DFT results

## LiMnO4 [Cmcm], neutral Mn-on-Li antisite, 48-atom cell
HSE06 results
calculated widest band gap in the vicinity of the Fermi level: 1.098 eV
calculated ε(lowest unoccupied) − ε(highest occupied): 0.000 eV
M_tot per cell: 6 μB
largest on-site spin moment: 3.843 μB

## MgV2O2F8 [C2/m]
MACE-MPA-0+D3(BJ) (machine-learned potential) results
cell volume per atom: 15.5 Å^3/atom

## orthorhombic GeV5 [Cmmm, #65], (100)-oriented surface, 4.1 Å film
SG4 results
work function: 4.51 eV

## tetragonal MoO10TiV2 [P4, #75], v_V^{0} defect, 28-atom cell
r2SCAN results
displacement d_max of the most displaced host atom: 1.788 Å

## Pt8Si [I4/mmm]
PET-MAD-S 1.6 (machine-learned potential) results
heat of formation: -0.14 eV atom⁻¹

## trigonal CoNbP [P31m, #157], V_Co^{0} defect, 27-atom cell, from the pure elements
PBEsol results
formation enthalpy: 1.57 eV

## trigonal N3NbTaV [P3m1, #156], C_N defect (next to 3 Nb and 3 Ta), 8.33% C
r2SCAN results
length of lattice vector a: 2.899 Å
c-axis length: 8.394 Å
doped-site bond distance d_avg, averaged over the 6 nearest neighbours: 2.210 Å
change in average atomic volume: 0.451 %

## orthorhombic Br3ClCs2Hg [Immm, #71], (100)-oriented surface, 5.4 Å film
PET-OMAD-S+D3(BJ) (machine-learned potential) results
surface energy: 0.23 J m-2

## CuAu-type NiPt, Ag_Ni defect, 6.25% Ag
LDA results
N(E) within ~0.4 eV of EF: 1.642 states/eV per atom
spin polarisation of the electronic states near the Fermi level: -25.61 %
M_tot per cell: 13.44 μB
largest on-site spin moment: 0.657 μB

## Ca8Rh [Fm-3m]
PBEsol results
cell volume per atom: 37.1 Å^3/atom

## trigonal AsB3P2 [P3m1, #156]
HSE06 results
calculated direct band gap: 3.530 eV

## MgZn2S2Se [Imm2], (100) surface, 7.8 Å film
HSE06 results
mean nearest-neighbor separation: 2.339 Å
height difference between the highest and lowest nuclei in the film: 6.383 Å
shortest interatomic distance: 2.291 Å

## hexagonal AsHfMo [P-62m, #189], (10-10)-oriented surface, 18.3 Å film
r2SCAN+SOC results
calculated band gap: 0.00 eV

## YHf5N6 [C2/m]
HSE06 results
N(E) within ~0.4 eV of EF: 0.234 states/eV per atom

## Nb8CN3 [P-3m1]
BEEF-vdW results
N(E) within ~0.4 eV of EF: 0.440 states/eV per atom

## hexagonal CaPt4Sn2Y [P-6m2, #187], (11-20)-oriented surface, 11.3 Å film
PET-MAD-S 1.6 (machine-learned potential) results
surface energy: 1.20 J m-2